Computed values

Calculations on B1 YN with DFT (r2SCAN) (remark: or more) yield a minimum interband spacing to the next-higher band over near-edge electron states of 5.00 eV and a splitting between the lowest and next conduction bands at the conduction band minimum of 5.00 eV.